First-principles data

1. hexagonal BN, C on the B site neighboring a missing N atom, experimental lattice parameters, charge state +1, Cs symmetry: RPBE interatomic distance d_C–N from the defect C, averaged over 2 adjacent N atoms 1.340 angstrom